Computed values

sixfold-coordinated site on ScF3(100), reaction Sc(CH3)2* + F* → Sc vacancy + ScF(CH3)2(g) at a top Sc atom (originally bonded to 6 F), simulation cell with a 1.62 nm² cross-section parallel to the surface by ωB97M-V//r2SCAN+rVV10 (remark: not checked against measurements; includes a rearrangement of the surface; the vacancy's form may be peculiar to r2SCAN+rVV10) => energy required for desorption of the etch product 4.32 eV
GaAs (F-43m) at a substitutional C doping level of 6.9×10²⁰ cm⁻³ (Ga-site dopant fraction x = 3.12%), regularly spaced neutral dopants, constrained to the pristine r2SCAN cell, no SO coupling by TASK on r2SCAN geometries (remark: not checked against measurements; the conduction band edge is ill-defined) => shift of the lowest split CBM level upon doping -0.952 eV, unfolded spectral weight of the lowest component of the split conduction band minimum 29 %, shift with doping of the next-to-lowest level of the split conduction band minimum (CBM) 0.143 eV, CB-edge spectral weight in the 2nd-lowest split level 62 %